{"formula": "orthorhombic Al5Ni2Rh", "sg": "Imm2, no. 44", "xc": "SevenNet-l3i5 (machine-learned potential)", "bulk modulus [GPa]": 154}
{"formula": "hexagonal GaN2Ni4Zn", "sg": "P-6m2, no. 187", "xc": "PET-OMat-S (machine-learned potential)", "bulk modulus [GPa]": 151}
{"formula": "hexagonal Ga2InLa6", "sg": "P-62m, no. 189", "xc": "DFT-PBEsol", "bulk modulus [GPa]": 47}
{"formula": "monoclinic Ni2PdPtSi4Ti4", "sg": "Pm, no. 6", "xc": "MACE-MPA-0 (machine-learned potential)", "bulk modulus [GPa]": 151}
{"formula": "Sr10N4SeS3", "sg": "P1", "xc": "DFT-PBEsol", "bulk modulus [GPa]": 51}
{"formula": "Sb4Se3", "sg": "R-3m", "xc": "PET-OMAD-S (machine-learned potential)", "bulk modulus [GPa]": 39}
{"formula": "YbAu2", "sg": "Fd-3m", "xc": "DFT-PBEsol", "bulk modulus [GPa]": 103}
{"formula": "TiNbMoCo", "sg": "Imm2", "xc": "PET-OMat-S (machine-learned potential)", "bulk modulus [GPa]": 171}
{"formula": "tetragonal Mg2Pt9Ru", "sg": "P4/mmm, no. 123", "xc": "hybrid DFT (HSE06)", "bulk modulus [GPa]": 232}
{"formula": "monoclinic ClSTi", "sg": "C2/m, no. 12", "xc": "r²SCAN+rVV10", "bulk modulus [GPa]": 34}
{"formula": "KTaO3", "sg": "Pm-3m", "xc": "DFT (LDA)", "bulk modulus [GPa]": 218, "experiment": "bulk modulus 235 GPa (cubic perovskite, adiabatic)"}
{"formula": "trigonal Cd2HgSe2Te", "sg": "P3m1, no. 156", "xc": "MACE-MPA-0 (machine-learned potential)", "bulk modulus [GPa]": 38}
{"formula": "orthorhombic F3IPdRb2", "sg": "Amm2, no. 38", "xc": "SevenNet-l3i5 (machine-learned potential)", "bulk modulus [GPa]": 15}
{"formula": "tetragonal Al2TaZn", "sg": "I-4m2, no. 119", "xc": "HSE12s", "bulk modulus [GPa]": 134}
{"formula": "Ta7Fe", "sg": "Im-3m", "xc": "PET-OMat-S (machine-learned potential)", "bulk modulus [GPa]": 186}
{"formula": "cubic Ca3HgO", "sg": "Pm-3m, no. 221", "xc": "DFT (r2SCAN)", "bulk modulus [GPa]": 56}